First-principles data

GGA-PBE gives Nb2VRe3Ge3 (No. 46) an a of 7.097 angstrom, a lattice parameter b of 11.62 angstrom and a unit cell dimension c of 6.821 angstrom.
GGA-PBEsol predicts that Ti4Co5Ni (No. 123) (under biaxial strain of -0.5% in the (110) plane) has an a of 2.980 angstrom, a unit cell dimension c of 13.56 angstrom, a density ρ of 7.512 g/cc, an average distance from each atom to its closest neighbor of 2.471 angstrom, a minimum first-shell coordination distance d_min of Co of 2.431 angstrom and a longest Co bond length in the first coordination shell of 2.980 angstrom.
GGA-PBEsol gives HfGeO4 (hafnium germanate) (No. 65) (under biaxial strain of -2.4% in the (010) plane) an a of 6.343 angstrom, a lattice parameter b of 6.660 angstrom, a unit cell dimension c of 2.970 angstrom, a density ρ of 8.340 g/cc, an average distance from each atom to its closest neighbor of 1.894 angstrom and a minimum first-shell coordination distance d_min of Ge of 1.832 angstrom.
GGA-PBEsol gives Rb2TeO3 (rubidium tellurite) (No. 12) (under biaxial strain of +2% in the (010) plane) an a of 11.86 angstrom, a lattice parameter b of 6.361 angstrom, a unit cell dimension c of 7.603 angstrom, a density ρ of 4.037 g/cc, an average distance from each atom to its closest neighbor of 2.210 angstrom and a minimum first-shell coordination distance d_min of O of 1.873 angstrom.
GGA-PBEsol gives PbGe7 (No. 156) (pressurized to 2 GPa) an a of 4.053 angstrom, a unit cell dimension c of 13.52 angstrom, a density ρ of 6.177 g/cc, an average distance from each atom to its closest neighbor of 2.469 angstrom, a minimum first-shell coordination distance d_min of Pb of 2.619 angstrom and a longest Pb bond length in the first coordination shell of 2.681 angstrom.
PBE+D3(BJ) gives BiSbSTe2 (No. 160) (under biaxial strain of +2.4% in the (0001) plane) an a of 4.298 angstrom, a unit cell dimension c of 28.13 angstrom, a density ρ of 6.843 g/cc, an average distance from each atom to its closest neighbor of 2.949 angstrom, a minimum first-shell coordination distance d_min of Bi of 3.044 angstrom and a longest Bi bond length in the first coordination shell of 3.292 angstrom.
GGA-PBEsol gives Mg2AsTe2 (No. 194) an a of 4.085 angstrom, a unit cell dimension c of 17.12 angstrom, a density ρ of 5.082 g/cc, an average distance from each atom to its closest neighbor of 2.826 angstrom, a minimum first-shell coordination distance d_min of As of 2.774 angstrom and a longest As bond length in the first coordination shell of 2.774 angstrom.
r²SCAN predicts that K6ZnSe4 (No. 186) has an a of 10.19 angstrom, a unit cell dimension c of 7.901 angstrom, a density ρ of 2.878 g/cc, an average distance from each atom to its closest neighbor of 2.942 angstrom, a minimum first-shell coordination distance d_min of Se of 2.534 angstrom and a longest Se bond length in the first coordination shell of 2.537 angstrom.
GGA-PBEsol predicts that Ti4In2BO (No. 164) has an a of 3.168 angstrom, a unit cell dimension c of 13.80 angstrom, a density ρ of 6.202 g/cc and an average distance from each atom to its closest neighbor of 2.340 angstrom.
GGA-PBEsol gives Mg4SnGeSi2N8 (No. 1) (uniaxial [001] strain of -1%) an a of 5.170 angstrom, a lattice parameter b of 5.495 angstrom, a unit cell dimension c of 6.571 angstrom, a density ρ of 4.063 g/cc, an average distance from each atom to its closest neighbor of 1.867 angstrom and a minimum first-shell coordination distance d_min of N of 1.736 angstrom.
GGA-PBEsol predicts that TaWC2 (No. 123) (under biaxial strain of +2.4% in the (001) plane) has an a of 3.185 angstrom, a unit cell dimension c of 4.352 angstrom, a density ρ of 14.62 g/cc, an average distance from each atom to its closest neighbor of 2.176 angstrom, a minimum first-shell coordination distance d_min of W of 2.176 angstrom and a longest W bond length in the first coordination shell of 2.252 angstrom.
GGA-PBE predicts that CuPt-ordered InGaSb2 (under biaxial strain of -0.75% in the (0001) plane) has an a of 4.512 angstrom, a unit cell dimension c of 22.39 angstrom, a density ρ of 5.402 g/cc, an average distance from each atom to its closest neighbor of 2.733 angstrom, a minimum first-shell coordination distance d_min of Sb of 2.690 angstrom and a longest Sb bond length in the first coordination shell of 2.865 angstrom.
PBE+U gives GdNi5Pb (No. 194) an a of 4.942 angstrom and a unit cell dimension c of 19.78 angstrom.
GGA-PBEsol gives NbMoN2 (No. 156) (pressurized to 4 GPa) an a of 3.063 angstrom, a unit cell dimension c of 5.952 angstrom, a density ρ of 7.447 g/cc, an average distance from each atom to its closest neighbor of 1.946 angstrom, a minimum first-shell coordination distance d_min of N of 1.925 angstrom and a longest N bond length in the first coordination shell of 2.061 angstrom.
GGA-PBEsol gives CaCdAsI (No. 25) (uniaxial [001] strain of +2%) an a of 4.573 angstrom, a lattice parameter b of 4.814 angstrom, a unit cell dimension c of 6.794 angstrom, a density ρ of 3.934 g/cc, an average distance from each atom to its closest neighbor of 2.746 angstrom and a minimum first-shell coordination distance d_min of Cd of 2.539 angstrom.
PBE+U gives Mg2Mn3O5 (No. 12) an a of 5.347 angstrom, a lattice parameter b of 3.114 angstrom, a unit cell dimension c of 12.93 angstrom and a conventional unit cell angle β of 98.10 deg.
GGA-PBEsol gives Cs2Pt3S2Se2 (No. 42) (under biaxial strain of -1% in the (001) plane) an a of 6.444 angstrom, a lattice parameter b of 10.99 angstrom, a unit cell dimension c of 13.88 angstrom, a density ρ of 7.255 g/cc, an average distance from each atom to its closest neighbor of 2.665 angstrom and a minimum first-shell coordination distance d_min of Pt of 2.333 angstrom.
GGA-PBEsol predicts that GeSiCSn (No. 156) has an a of 3.680 angstrom, a unit cell dimension c of 18.67 angstrom, a density ρ of 5.264 g/cc and an average distance from each atom to its closest neighbor of 2.126 angstrom.
r²SCAN gives a nanosheet of SnCdSe2 an a of 4.027 angstrom, a lattice parameter b of 11.19 angstrom, an average distance from each atom to its closest neighbor of 2.629 angstrom, a thickness t measured between outermost atomic centres of 3.375 angstrom, a minimum first-shell coordination distance d_min of Se of 2.603 angstrom and a longest Se bond length in the first coordination shell of 2.833 angstrom.
GGA-PBEsol predicts that Si2CGe (Cm) has an a of 12.79 angstrom, a lattice parameter b of 3.379 angstrom, a unit cell dimension c of 8.607 angstrom, a density ρ of 3.920 g/cc, an average distance from each atom to its closest neighbor of 2.062 angstrom and a conventional unit cell angle β of 105.8 deg.
GGA-PBEsol predicts that HfO2 (hafnium dioxide) (No. 137) (uniaxial [001] strain of +1.2%) has an a of 3.560 angstrom, a unit cell dimension c of 5.206 angstrom, a density ρ of 10.59 g/cc, an average distance from each atom to its closest neighbor of 2.062 angstrom, a minimum first-shell coordination distance d_min of Hf of 2.062 angstrom and a longest Hf bond length in the first coordination shell of 2.062 angstrom. Experimentally, unstrained HfO2 (phase not stated) has a density of 10.2 g/cm³.
GGA-PBEsol gives CuNi2O3 (No. 12) an a of 5.100 angstrom, a lattice parameter b of 8.786 angstrom, a unit cell dimension c of 5.096 angstrom, a density ρ of 7.118 g/cc, an average distance from each atom to its closest neighbor of 1.991 angstrom and a conventional unit cell angle β of 110.7 deg.
GGA-PBEsol gives ScNbO4 (scandium niobate) (No. 31) (uniaxial [001] strain of -1%) an a of 3.384 angstrom, a lattice parameter b of 7.608 angstrom, a unit cell dimension c of 5.253 angstrom, a density ρ of 4.956 g/cc, an average distance from each atom to its closest neighbor of 1.960 angstrom and a minimum first-shell coordination distance d_min of O of 1.840 angstrom.
GGA-PBE gives Hf2ZrTiO8 (I-42m) (+1% biaxial strain in the (001) plane) an a of 5.096 angstrom, a unit cell dimension c of 10.45 angstrom, a density ρ of 7.638 g/cc, an average distance from each atom to its closest neighbor of 1.993 angstrom, a minimum first-shell coordination distance d_min of Ti of 1.869 angstrom and a longest Ti bond length in the first coordination shell of 1.869 angstrom.